First-principles data

one Rh-for-Si substitution 2.7 Å deep in IrSi(011) with Si termination, axis convention b < a < c by BEEF-vdW on rescaled rev-vdW-DF2 geometries (remark: the same calculation in rev-vdW-DF2 missed its lab check on pure metals; a whole plane shifted sideways, so it may depend on the slab's size; reference state: a whole plane shifted sideways, so it may depend on the slab's size) -> impurity segregation energy, E(this site) − E(same site type 4.5 Å deep) 0.22 eV